Computed values

At the r2SCAN+rVV10 level, Br1 I5 Na6 (C2/m) shows a principal EFG component V$_{zz}$ at the Br site of 0.105 ×10²¹ V/m², an asymmetry parameter η of the Br EFG tensor of 0.01, a magnitude of the Br quadrupole coupling constant of 0.786 MHz and a highest zero-field quadrupole resonance frequency of the Br nuclei of 0.393 MHz.

At the r2SCAN level, Ti3Si (I-4) shows a principal EFG component V$_{zz}$ at the Si site of 1.47 ×10²¹ V/m² and an asymmetry parameter η of the Si EFG tensor of 0.31.

According to r2SCAN+rVV10, Rb1 S2 Se1 Sn1 (P$\bar{1}$) has a principal EFG component V$_{zz}$ at the Rb site of 2.34 ×10²¹ V/m², an asymmetry parameter η of the Rb EFG tensor of 0.19, a magnitude of the Rb quadrupole coupling constant of 7.57 MHz, a highest zero-field quadrupole resonance frequency of the Rb nuclei of 3.81 MHz, a principal EFG component V$_{zz}$ at the Sn site of -6.04 ×10²¹ V/m² and an asymmetry parameter η of the Sn EFG tensor of 0.61.

At the r2SCAN level, Ca1 La1 Ru2 Sn2 (P4mm) shows a principal EFG component V$_{zz}$ at the Ca site of -0.47 ×10²¹ V/m², an asymmetry parameter η of the Ca EFG tensor of 0.00, a magnitude of the Ca quadrupole coupling constant of 0.459 MHz, a highest zero-field quadrupole resonance frequency of the Ca nuclei of 0.098 MHz, a principal EFG component V$_{zz}$ at the La site of -2.25 ×10²¹ V/m² and an asymmetry parameter η of the La EFG tensor of 0.00.

According to r2SCAN+rVV10, Se3 Ta1 Te1 W1 (Pm) has a principal EFG component V$_{zz}$ at the Te site of -19.5 ×10²¹ V/m² and an asymmetry parameter η of the Te EFG tensor of 0.73.

According to r2SCAN, Zr2Rh5AlB2 (P4/mbm) has a principal EFG component V$_{zz}$ at the Zr site of -4.05 ×10²¹ V/m², an asymmetry parameter η of the Zr EFG tensor of 0.15, a magnitude of the Zr quadrupole coupling constant of 17.2 MHz, a highest zero-field quadrupole resonance frequency of the Zr nuclei of 5.14 MHz, a principal EFG component V$_{zz}$ at the Al site of 0.83 ×10²¹ V/m² and an asymmetry parameter η of the Al EFG tensor of 0.00.

According to r2SCAN+rVV10, C$_2$H$_6$KO$_6$P (P2$_1$/c) has a principal EFG component V$_{zz}$ at the K site of 1.86 ×10²¹ V/m², an asymmetry parameter η of the K EFG tensor of 0.55, a magnitude of the K quadrupole coupling constant of 2.72 MHz, a highest zero-field quadrupole resonance frequency of the K nuclei of 1.43 MHz, a principal EFG component V$_{zz}$ at the P site of 3.78 ×10²¹ V/m² and an asymmetry parameter η of the P EFG tensor of 0.80.

According to r2SCAN, La4 Pt1 Ru1 (C2/c) has a principal EFG component V$_{zz}$ at the Ru site of 3.70 ×10²¹ V/m², an asymmetry parameter η of the Ru EFG tensor of 0.02, a magnitude of the Ru quadrupole coupling constant of 41.1 MHz and a highest zero-field quadrupole resonance frequency of the Ru nuclei of 12.3 MHz.

At the r2SCAN level, Sc5Ni2Ir (I4/mcm) shows a principal EFG component V$_{zz}$ at the Ni site of 4.22 ×10²¹ V/m², an asymmetry parameter η of the Ni EFG tensor of 0.57, a magnitude of the Ni quadrupole coupling constant of 16.5 MHz and a highest zero-field quadrupole resonance frequency of the Ni nuclei of 8.70 MHz.

According to r2SCAN+rVV10, Br1 F2 K3 (Immm) has a principal EFG component V$_{zz}$ at the Br site of 1.45 ×10²¹ V/m², an asymmetry parameter η of the Br EFG tensor of 0.33, a magnitude of the Br quadrupole coupling constant of 10.8 MHz, a highest zero-field quadrupole resonance frequency of the Br nuclei of 5.49 MHz, a principal EFG component V$_{zz}$ at the F site of 0.183 ×10²¹ V/m² and an asymmetry parameter η of the F EFG tensor of 0.57.

At the r2SCAN level, Al1 Pt4 Sc2 Si1 (Amm2) shows a principal EFG component V$_{zz}$ at the Al site of -1.45 ×10²¹ V/m², an asymmetry parameter η of the Al EFG tensor of 0.38, a magnitude of the Al quadrupole coupling constant of 5.14 MHz, a highest zero-field quadrupole resonance frequency of the Al nuclei of 1.50 MHz, a principal EFG component V$_{zz}$ at the Si site of 1.69 ×10²¹ V/m² and an asymmetry parameter η of the Si EFG tensor of 0.60.

According to r2SCAN, Sn2 Th1 (Cmcm) has a principal EFG component V$_{zz}$ at the Th site of -6.35 ×10²¹ V/m², an asymmetry parameter η of the Th EFG tensor of 0.33, a magnitude of the Th quadrupole coupling constant of 477 MHz and a highest zero-field quadrupole resonance frequency of the Th nuclei of 140 MHz.

At the r2SCAN level, Co3 Zr2 (Cmce) shows a principal EFG component V$_{zz}$ at the Zr site of -2.21 ×10²¹ V/m², an asymmetry parameter η of the Zr EFG tensor of 0.65, a magnitude of the Zr quadrupole coupling constant of 9.42 MHz and a highest zero-field quadrupole resonance frequency of the Zr nuclei of 2.64 MHz.

At the r2SCAN level, Al1 Pd1 Sr1 (Pnma) shows a principal EFG component V$_{zz}$ at the Sr site of 2.86 ×10²¹ V/m², an asymmetry parameter η of the Sr EFG tensor of 0.16, a magnitude of the Sr quadrupole coupling constant of 21.1 MHz, a highest zero-field quadrupole resonance frequency of the Sr nuclei of 3.51 MHz, a principal EFG component V$_{zz}$ at the Pd site of 7.77 ×10²¹ V/m² and an asymmetry parameter η of the Pd EFG tensor of 0.44.

According to r2SCAN, Sn1 Y2 Zn3 (Pmm2) has a principal EFG component V$_{zz}$ at the Sn site of 9.84 ×10²¹ V/m² and an asymmetry parameter η of the Sn EFG tensor of 0.04.

At the r2SCAN+rVV10 level, C$_{25}$H$_{20}$Cl$_4$O$_8$S$_4$Si (I$\bar{4}$) shows a principal EFG component V$_{zz}$ at the Si site of -0.27 ×10²¹ V/m², an asymmetry parameter η of the Si EFG tensor of 0.00, a principal EFG component V$_{zz}$ at the S site of 17.0 ×10²¹ V/m², an asymmetry parameter η of the S EFG tensor of 0.62, a magnitude of the S quadrupole coupling constant of 28.6 MHz and a highest zero-field quadrupole resonance frequency of the S nuclei of 15.2 MHz.